We ran PBEsol0 on S_P in Al3PAs2 (space group P3m1, no. 156) (1 out of 4) (remark: doubtful) and found that its net spin moment of the cell is 0.500 μB and its largest spin moment on one atom is 0.005 μB.
When the (11-20) surface plane of HfZr (space group P-6m2, no. 187) (thickness t = 8.0 Å) is calculated with DFT-PBE (remark: doubtful), the density of states within about 0.2 eV of the Fermi level is 0.946 states/eV per atom.